Computed values

## rhombohedral GeSiC2 (space group R3m)
PBE results
frequency of the lowest Γ-point optical mode (negative values denote imaginary frequencies): 168.8 cm⁻¹

## trigonal Sn3CuNi (space group P3m1)
PET-OMat-S (machine-learned potential) results
frequency of the lowest Γ-point optical mode (negative values denote imaginary frequencies): 57.10 cm⁻¹

## ScAuZn (space group Cmcm)
PBEsol results
frequency of the lowest Γ-point optical mode (negative values denote imaginary frequencies): 64.04 cm⁻¹

## hexagonal MoN (space group P-6m2), lattice parameters set to NbN values
PBE results
frequency of the lowest Γ-point optical mode (negative values denote imaginary frequencies): 379.5 cm⁻¹

## trigonal Ga3In2YSc3As9 (space group P31m)
MACE-MPA-0 (machine-learned potential) results
frequency of the lowest Γ-point optical mode (negative values denote imaginary frequencies): 46.39 cm⁻¹

## tetragonal TiZrN2 (space group P4/mmm), under 6 GPa pressure
PBE results
frequency of the lowest Γ-point optical mode (negative values denote imaginary frequencies): 222.9 cm⁻¹

## rhombohedral B6AlSb7 (space group R3)
SevenNet-l3i5 (machine-learned potential) results
frequency of the lowest Γ-point optical mode (negative values denote imaginary frequencies): 93.74 cm⁻¹

## CSi3 (space group R3m)
PET-OMAD-S (machine-learned potential) results
frequency of the lowest Γ-point optical mode (negative values denote imaginary frequencies): 161.6 cm⁻¹